First-principles data

Task: estimate the r²SCAN result for monoclinic PaO2HSe in P2_1/m.
Answer: electrons per atom (filled shells, H 1s) 0.3, band centre from the valence band top (filled shells, H 1s) -8.10 eV, electrons per atom (filled shells, Se 4p) 4.3 and band centre from the valence band top (filled shells, Se 4p) -2.35 eV

Q: What does HSE06 give for hexagonal W2TeSe3 in P-6m2?
A: The theoretical least direct gap is 1.18 eV, the theoretical band gap with spin-orbit coupling is 0.88 eV and the theoretical least direct gap with spin-orbit coupling is 0.88 eV.

Q: What does GW (G₀W₀@r²SCAN) give for rhombohedral TaCu3Te3Se in R3m?
A: The quasiparticle weight at valence top is 0.75 and the quasiparticle weight at conduction bottom is 0.75.

Task: estimate the r²SCAN+rVV10 result for Cs2RbLaCl6 in C2/m.
Answer: mean Bader basin volume (Cs) 41.3 Å³, mean Bader basin volume (Rb) 27.5 Å³, mean Bader basin volume (La) 20.5 Å³ and mean Bader basin volume (Cl) 38.4 Å³

Q: What does r²SCAN give for monoclinic IrNi2 in Cm?
A: The plasma frequency is 4.50 eV, the rms Fermi velocity is 2.89 ×10⁵ m/s, the resistivity times mean free path is 9.16 ×10⁻¹⁶ Ω m², the lowest plasma frequency is 3.19 eV, the highest plasma frequency is 5.50 eV and the resistivity times mean free path along best axis is 6.37 ×10⁻¹⁶ Ω m².

Q: What does r²SCAN give for tetragonal AuRu2Nb in P4/mmm?
A: The colour CIELAB (L*) is 85, the colour CIELAB (a*) is -1, the colour CIELAB (b*) is 1 and the colour CIELAB (C*) is 1.

Q: What does r²SCAN give for orthorhombic AuVTi2 in Ama2?
A: The nearest neighbours (Ti–Ti) is 2.51 Å, the nearest neighbours (Ti–V) is 2.51 Å and the nearest neighbours (Ti–Au) is 2.78 Å.

Q: What does HSE06 give for trigonal Ba2H3Br in P-3m1?
A: The theoretical band gap is 3.1 eV.

Q: What does r²SCAN give for PrFeSi2 in Cmcm?
A: The elastic constant (C11) is 179 GPa, the elastic constant (C12) is 56.6 GPa, the elastic constant (C13) is 61.9 GPa, the elastic constant (C22) is 178 GPa, the elastic constant (C23) is 73.4 GPa and the elastic constant (C33) is 179 GPa.

Task: estimate the r²SCAN result for Co3Ge2 in P-6m2.
Answer: states at the Fermi level 0.89 per eV per atom

Q: What does r²SCAN+U give for rhombohedral NpSc6O12 in R-3?
A: The mean Bader charge (Sc) is 2.11 e, the mean Bader charge (Np) is 2.84 e and the mean Bader charge (O) is -1.29 e.

Task: estimate the r²SCAN+rVV10 result for orthorhombic MoTa3Se2S6 in Imm2.
Answer: volume 20 Å³/atom